Simulation summary

Task: estimate the LAK on r2SCAN geometries result for a Ga atom (bonded to 3 O and 1 H; to 4 O without the defect; 1.71 Å from the defect) at an O vacancy holding one H (charge +1; as H on metal; the missing O was bonded to 3 Ga; nearest metals Ga at 1.9 Å, Ga at 1.9 Å, Ga at 2.2 Å, Ga at 3.2 Å and Ga at 3.4 Å) in amorphous form of Ga2O3 (remark: such values missed their lab check; a learned potential made the glass).
Answer: C_Q(⁷¹Ga) 19.0 MHz

Q: What does r2SCAN+rVV10 give for the etch step (*Si)2SiBr2 + HBr(g) → (*Si)SiBr3 + *SiH (HBr breaking the Si-Si back bond; once the site has reacted with 1 HBr) on H-covered Si(111) with one adatom bound to each topmost Si (1.15 nm² cell) (remark: its k-points omit Γ, so the gap may be too wide)?
A: The slab HOMO energy vs. vacuum before the reaction step is -5.39 eV and the E_LUMO − E_vac of the slab before reaction is -3.91 eV.

Q: What does harmonic transition-state theory on rev-vdW-DF2 give for AlCl* → Al* + Cl* on Al/Rh-terminated RhAl(110) with 7.9 P/nm² preadsorbed (1.01 nm² cell) (remark: this method missed its lab check on clean surfaces' barriers; the surface itself rearranges; the layer rearranges into a lower form than its reference; the layer has a lower arrangement that the search missed; the barrier may be too high, as the path starts above the reactants' lowest state; counts from the reactant's rearranged layer; the top may be too high, as its layer is in a higher form than the reactant's; the search may have missed a lower arrangement of the layer)?
A: The log10(kf/s⁻¹) at 200 °C is -8.0, the log10(kf/s⁻¹) at 300 °C is -4.4 and the log10(kf/s⁻¹) at 400 °C is -1.8.

Q: What does rev-vdW-DF2 give for the band of the Al-O stretch of OH bonded to two Al (mixed with the symmetric Mo-F stretch of F bonded to Mo; 3 modes per cell) at the reacting site after the step O-H* + MoF6 → O-MoF5* + HF on hydroxylated α-Al2O3(0001) surface with 15.3 bridging OH groups per nm² (1.4 nm² cell) (remark: the product may have lower forms)?
A: The average bond length for the stretching mode is 1.811 Å.

Task: estimate the HSE result for a gallium substitutional on zirconium paired with a nitrogen substitutional on oxygen (GaZr–NO) in m-zirconia (in its lowest form at each charge) (remark: not checked against measurements).
Answer: trace of the relaxation volume tensor for q = +2, EF at the VBM 2.4 Å^3, defect relaxation volume in charge state +2 at EF = E_CBM 1.2 Å^3, dE_f/dε_∥ ((001) biaxial strain, tension positive, charge state +2, EF = E_VBM) -72 meV/% and slope of defect formation energy vs. tensile strain, uniaxial stress along [100], charge +2, Fermi level at the valence band edge -45 meV/%

Q: What does r2SCAN+rVV10 give for wurtzite ZnO with 4 Be for Zn in 16 formula units (one quasi-random cell, stress-free, space group P1) (remark: not checked against measurements; the wurtzite cell's phonons weren't tested)?
A: The lattice constant along the shortest axis is 3.078 Å, the middle value of the three lattice constants is 3.099 Å, the longest lattice parameter is 5.001 Å, the volume per formula unit is 20.61 Å^3 and the maximum displacement from an ideal lattice site is 1.32 Å.

Q: What does PBEsol on r2SCAN+rVV10 geometries give for perovskite BaTiO3 with 6 Y for Ba and 6 Al for Ti in 8 formula units (one quasi-random cell, stress-free, space group Cc, pseudocubic axes a ≤ b ≤ c) (remark: not checked against measurements)?
A: The average aluminum Born charge along a is 2.94 e, the bb component of the Born effective charge tensor averaged over Al sites is 3.24 e, the Born effective charge along c averaged over all Al ions is 3.24 e, the average titanium Born charge along a is 6.61 e, the bb component of the Born effective charge tensor averaged over Ti sites is 5.17 e and the Born effective charge along c averaged over all Ti ions is 5.17 e.

Q: What does RPBE//rev-vdW-DF2 give for a SiBr2I2 surface species on tetragonal MoSi2(110) with Mo and Si in the outermost layer (remark: the same calculation in rev-vdW-DF2 missed its lab check on binding energies)?
A: The harmonic Gibbs free energy of adsorption at 10 Pa and 200 °C is 0.05 eV, the harmonic Gibbs free energy of adsorption at 10 Pa and 300 °C is 0.32 eV and the harmonic Gibbs free energy of adsorption at 10 Pa and 400 °C is 0.59 eV.

Q: What does HSE06 on r2SCAN+rVV10 geometries give for the tetragonal (P42/nmc) phase of HfO2 doped with In on 6.25% of cation sites, with 1.56% of the O sites vacant for charge compensation (clamped to the polar phase's (111) plane at +2% biaxial strain, in its own lowest orientation, one quasi-random Hf30In2O63 cell) (remark: the same calculation in r2SCAN+rVV10 missed its lab check; the tetragonal cell is distorted, and is tetragonal only on average)?
A: The film energy relative to the polar orthorhombic phase (Pca2_1) film is 29.3 meV per formula unit.

Q: What does r2SCAN + Landauer transport give for interstitial N at the Σ5 (310)[001] symmetric tilt grain boundary in θ-CuAl2 (2.2 solute atoms per nm²) (remark: this method missed its lab check on pure metals' clean boundaries; may include another fault beside the boundary; may not be converged)?
A: The solute contribution to the specific grain boundary resistance is 0.353 fΩ m², the Sharvin-corrected specific resistance is 0.855 fΩ m², the R̄ is 44.1 % and the area-normalised Landauer conductance, G/A is 0.5160 ×10¹⁵ S/m².

Q: What does LAK on r2SCAN geometries give for an O atom (bonded to 2 In, 1 Ga and 1 Zn; to 2 In and 1 Ga without the defect; 3.01 Å from the defect) at an O vacancy holding one H (charge +1; as H on metal; the missing O was bonded to 1 In, 1 Ga and 1 Zn; nearest metals Ga at 1.8 Å, In at 2.1 Å, Zn at 2.3 Å, Ga at 3.1 Å and In at 3.7 Å) in amorphous oxide with a metal composition of In:Ga:Zn = 3:2:1 (remark: such values missed their lab check; a learned potential made the glass; the sign means little, as η is near 1)?
A: The nuclear quadrupole coupling constant C_Q of ¹⁷O is -2.84 MHz.

Q: What does r²SCAN give for Be substituted at the Zr position in non-crystalline Ru50Zr50 (mean over sites) (remark: a learned potential made the glass)?
A: The atomic magnetic moment of Be is 0 μB and the minimum interatomic distance to Be is 2.37 Å.

Q: What does harmonic transition-state theory on r2SCAN+rVV10//rev-vdW-DF2 give for the reaction SiBr3I* → SiBr2I* + Br* on Si-terminated HfSi(210) (axes b < c < a) (remark: the same calculation in rev-vdW-DF2 missed its lab check on barriers; a lower path, on which other bonds change too, may exist; the barrier may be too low, as DFT didn't follow the whole path; it probably has a faster way to split)?
A: The log10 of the reverse rate coefficient in s⁻¹ per surface site at 300 °C, for unit coverages of the reacting species is 0.7 and the log10 of the reaction probability per incident gas molecule at 300 °C is 0.0.

Task: estimate the r2SCAN ΔSCF result for a Zn atom (neighbours O at 1.92, 1.95, 1.98 and 2.04 Å; nearest metal Ga at 2.90 Å) in gallium zinc oxide (amorphous, 5 Ga per 1 Zn) (defect-free, quenched sample 7) (remark: not checked against measurements; a learned potential made the glass).
Answer: Zn 2p BE shift vs. mean Zn BE of the defect-free film 0.13 eV

Task: estimate the HSE result for Si replacing one Sn atom in isolated 1L puckered SnS (remark: the same atoms are lower as another defect; such sites, shapes and spins missed their lab check).
Answer: M_tot (spin only, q = -2) 0.0 μB, shortest Si–S interatomic distance at charge -2 2.12 Å and net atomic charge of Si from Bader analysis, charge state -2 1.69 e

Task: estimate the r²SCAN result for Sn migration by the vacancy mechanism in Ti2AlN [P63/mmc] (on Al's site, paired with a vacancy of Al) (remark: not checked against measurements).
Answer: Eb(solute–vacancy), with Eb > 0 for attraction 0.28 eV